First-principles data

| Formula | Symmetry | Case | Method | Remark | Result |
|---|---|---|---|---|---|
| Ca-Sc-Au-Ga compound CaScAu2Ga2 | P-3m1, trigonal | pressurized to 8 GPa | DFT-PBEsol | - | theoretical E_gap 0.00 eV |
| FrAlTe2 (francium aluminum telluride) | P6_3/mmc, hexagonal | - | DFT-PBEsol | - | Debye temperature from elastic constants 170.2 K |
| MgHg3O4 (magnesium mercury oxide) | Cmcm, orthorhombic | - | DFT-PBEsol | - | hole effective mass (harmonic mean over directions) 4.006 mₑ |
| Ga2B4As3Sb3 | P3m1 | - | PET-MAD-S 1.6 (machine-learned potential) | - | E_form 0.07 eV atom⁻¹ |
| CsCl-type iron monosilicide | - | (001) biaxial strain, ε = +1% | DFT-HSE06 | - | density of states within about 0.2 eV of the Fermi energy 0.046 states/eV per atom; total energy per atom referenced to zero strain 4.033 meV per atom; half-trace of the in-plane stress tensor (compression negative) 6.364 GPa |
| PdNiF6 (palladium nickel fluoride) | R-3, rhombohedral | sheared by +0.75% between the [0001] and [11-20] axes | r2SCAN+rVV10 | - | highest spin magnetic moment among all atomic sites 1.701 Bohr magnetons; total energy per atom referenced to zero strain 0.122 meV per atom; shearing stress (τ) 0.462 GPa |
| V-W compound VW3 | Fm-3m, cubic | - | DFT-PBEsol | - | average volume per atom 15.0 Å3/atom |
| SiGe | Imm2, orthorhombic | - | CHGNet 0.3.0 (machine-learned potential) | - | largest normal-mode wavenumber at the simulation cell's Brillouin-zone center 331.9 cm-1 |
| SrPbCl2I2 | P-1 | - | rVV10 | - | effective mass of electrons 0.81 mₑ |
| Mg2SiS4 | Fd-3m, cubic | - | DFT-PBEsol | without LO-TO splitting | highest Γ-point phonon frequency 466 cm-1 |
| AsSeCl | P3m1, trigonal | (0001) biaxial strain, ε = +1.5% | revM11 | - | theoretical direct band gap 5.906 eV |
| KNaSn2Br6 (potassium sodium tin bromide) | R3, rhombohedral | - | DFT-PBEsol | - | E_form -1.25 eV atom⁻¹ |
| Al2Ga2As3Sb | C2, monoclinic | (001) biaxial strain, ε = -1% | r2SCAN+rVV10 | - | theoretical E_gap 1.23 eV |
| WMoInKO8 | P3m1, trigonal | - | DFT-PBEsol | - | mean electronic dielectric constant ε∞ 3.031; n_avg (long-wavelength limit, mean over directions) 1.741; birefringence (ne − no) -0.056 |
| potassium aluminate (KAlO2) | Pna2_1, orthorhombic | same cell size and shape as AgAlO2 | MACE-MPA-0 (machine-learned potential) | without LO-TO splitting | highest Γ-point phonon frequency 1053 cm-1 |
| Sc3AlB8 (scandium aluminum boride) | P6/mmm, hexagonal | - | PET-OMAD-S (machine-learned potential) | - | Hill-averaged shear modulus GH 170.7 GPa; VRH Young's modulus 387.6 GPa; C11 487.6 GPa; C12 57.45 GPa; C13 44.15 GPa; C33 349.4 GPa |
| V8Se3S | I4mm, tetragonal | - | r2SCAN+D3(BJ) | - | theoretical E_gap 0.00 eV |
| Hf-Zr-Mo-Ir compound HfZrMoIr | F-43m, cubic | - | BEEF-vdW | - | density of states within about 0.2 eV of the Fermi energy 0.888 states/eV per atom; ⟨vF⟩ 3.759 10⁵ m/s; Hill-averaged shear modulus GH 82.93 GPa; VRH Young's modulus 216.0 GPa; C11 320.9 GPa; C12 112.8 GPa |
| Au2RuBr6 (gold ruthenium bromide) | R-3, rhombohedral | same cell size and shape as Ag2RuBr6 | rVV10 | - | density of states within about 0.2 eV of the Fermi energy 1.058 states/eV per atom; spin polarization near EF -13.61 %; highest spin magnetic moment among all atomic sites 0.553 Bohr magnetons |
| Hf2W3CN4 | P3m1 | - | DFT-HSE06 | - | density of states within about 0.2 eV of the Fermi energy 0.299 states/eV per atom |
| Ba-Sr-Sc compound Ba2SrSc | F-43m, cubic | - | DFT-r2SCAN | - | dimensionless electron–phonon coupling λel-ph 0.328; electron mean free path λ (300 K) 3.982 nm |
| Pt2SnSSe5 | P3m1, trigonal | - | optB88-vdW | - | lowest zone-center optical phonon frequency (negative if imaginary) 22.32 cm-1 |
| NaCd2GaS4 (sodium cadmium gallium sulfide) | I-42m, tetragonal | - | DD-r2SCANH | - | theoretical E_gap 3.46 eV |
| Zr-Ag-Au-Zn compound Zr4Ag3AuZn4 | Imm2, orthorhombic | - | DFT-PBEsol | - | average volume per atom 17.2 Å3/atom |
| VCrIr3Mn3 | P-6m2 | +2% uniaxial strain along [11-20] | DFT-r2SCAN | - | average volume per atom 12.5 Å3/atom |
| HfBaP2O8 | P-3m1, trigonal | - | DFT-HSE06 | - | theoretical E_gap 6.21 eV |
| Y3Se2SF3 | R32, rhombohedral | - | HLE16 | - | hole effective mass (harmonic mean over directions) 0.764 mₑ |
| KNa2AsO4 | I-42m | - | DFT-PBEsol | without LO-TO splitting | highest Γ-point phonon frequency 775 cm-1 |
| ReCu4In | F-43m | - | GAM | - | theoretical E_gap 0.00 eV |
| ScSeCl | Pmmn, orthorhombic | - | DFT (LDA) | - | effective mass of electrons 1.13 mₑ |
| Rb2PbSe2O8 | R-3m | - | DFT (LDA) | - | lowest zone-center optical phonon frequency (negative if imaginary) -29.66 cm-1 |
| dititanium nitride (Ti2N) | Cmcm, orthorhombic | - | vdW-DF-cx | - | density of states within about 0.2 eV of the Fermi energy 0.502 states/eV per atom |